Sn4NiZn3P16O48 (P1) / r²SCAN / bulk modulus 31 GPa
RuO3 (P6322), (10-12) surface plane / r²SCAN / surface energy 0.62 J/m²
K2S3 (Cmc21) / r²SCAN+rVV10 / density 2.20 g/cm³ / energy above competing phases -34 meV/atom / cohesive energy 3.18 eV/atom [measured: density 2.12 g/cm³ (directly measured, not X-ray density)]
GaNi6Ta (P4/mmm), (1 1 1) surface plane, no spin / GGA-PBEsol / work function 4.78 eV
Ti3NbAl2C2 (P3m1), (0001) surface / r²SCAN / surface energy 2.15 J/m²
Ba3P4 (Fdd2) / HSE / calculated least direct gap 1.09 eV / calculated band gap with spin-orbit coupling 1.09 eV
W5Si3 (I4/mcm), (112) surface / r²SCAN / surface energy 2.43 J/m²
GaZnBa (P-6m2) / r²SCAN+rVV10 / density 5.36 g/cm³ / energy above competing phases 54 meV/atom / cohesive energy 2.68 eV/atom / states at Fermi level 0.71 per eV per atom
Sc6N5 (C2/m), (1 0 -1) surface plane / r²SCAN / surface energy 1.37 J/m²
InCu2BSe4 (I-4) / r²SCAN / density 5.74 g/cm³ / energy above competing phases 51 meV/atom / cohesive energy 3.66 eV/atom
Mg3CdS4 (R-3m) / HSE / calculated band gap 2.89 eV
IrGdSb (Pnma) / r²SCAN+rVV10 / volume 21.3 Å³ per atom
Si2Te (Cmcm), (0 1 0) surface plane / r²SCAN+rVV10 / work function 4.13 eV
Zr2Y2N3 (R-3m) / r²SCAN / energy of formation -1.61 eV per atom
orthorhombic InS / DD-RSH-CAM with spin-orbit coupling / calculated excess of the least direct gap over the band gap by DD-RSH-CAM 0.59 eV
beta-GaN / r²SCAN / density 6.09 g/cm³ / energy above competing phases 7 meV/atom / cohesive energy 4.43 eV/atom [measured: density 6.095 g/cm³ (zincblende); GaN (P63mc): cohesive energy 205.6 kcal/mol (atomization energy per formula unit)]
Zn8TeSe7 (F-43m) / r²SCAN / energy of formation -0.80 eV per atom
In32Sc15SbO72 (P3) / HSE / calculated band gap with spin-orbit coupling 1.84 eV
WTa3 (Immm), dilute Hf dopant / r²SCAN / heat of solution of Hf 0.39 eV / heat of solution of Hf at saturation 0.41 eV / change of volume by one atom of Hf 3.1 Å³
ZnK2SiTe4 (I-42m), (2 0 1) surface plane / r²SCAN / surface energy 0.29 J/m²
GaIn2TlSe4 (I222) / the study of doping limits (r²SCAN, against HSE06's band edges) / n-type doping limit below the conduction-band bottom 0.00 eV
Ti3C2N (Immm) / GGA-PBEsol / bulk modulus 281 GPa
PtKGe2 (Cmcm) / r²SCAN / bulk modulus 44 GPa
Cd2AgTlSe4 (I-42m) / r²SCAN / net moment 0.00 μB per atom
Ba3NiIr2O9 (P63/mmc) / r²SCAN / shear modulus 42 GPa / Young's modulus 113 GPa
ottemannite Sn2S3 / HSE06+D3 / calculated band gap 1.06 eV [measured: band gap 1.09 eV]
MgTe (F-43m), no spin / r²SCAN+rVV10 / density 3.78 g/cm³ / cohesive energy 3.19 eV/atom [measured: MgTe (phase not stated): cohesive energy 2.86 eV per atom (heats of formation); MgTe (wurtzite, P63mc): density 3.85 g/cm³]
Sc3Bi2Te (C2/m) / r²SCAN+rVV10 / density 7.17 g/cm³ / energy above competing phases 20 meV/atom / cohesive energy 4.39 eV/atom / states at Fermi level 0.39 per eV per atom
AgS2 (Pa-3), (2 1 0) surface plane / r²SCAN / surface energy 0.42 J/m²
ZnAg2SiSeS3 (Cm), (0 1 0) surface plane, sites: 2 / the study of adsorption in the RPA (on RPBE's orbitals and r²SCAN's structures) / adsorption energy of CO in the RPA -0.20 eV
Au4Mg5Ge (C2/m), (3 1 -2) surface plane / r²SCAN / surface energy 0.82 J/m²
Ni17Co12 (I-43m) / r²SCAN / shear modulus 64 GPa / Young's modulus 174 GPa